Calculated properties

Compound, Case, Method, Remark, Lower limit of log10(uptake rate on TiN(100) / uptake rate on SiO2) at 350 °C, "Upper estimate of the log10 relative uptake rate, TiN (100) versus SiO2, at 350 °C"
bare (100) face of TiN vs. amorphous SiO2 with 4.1 OH per nm², "initial uptake of hydridodimethylaluminium with no inhibitor, precursor gas at 10 Pa", transition-state theory on optB88-vdW//r2SCAN+rVV10 (no better than guessing on published processes), "r2SCAN+rVV10 missed its lab check on sticking probabilities; first steps on ideal surfaces, not a film's selectivity; one patch of a glass that a learned potential made; the limits are for a further step that takes 1 s or no time; the slab has a lower form; this approach missed its lab check on selectivity; uptake on TiN(100) may be too high", -2.6, 0.0